DFT results

Calculations on Ta3MnRu2 (P4/mmm) with DFT-r2SCAN yield a volume of 15.2 Å³/atom.
With DFT-PBEsol, we obtain for Zn2SiSe4 (I-42d) a volume of 22.5 Å³/atom.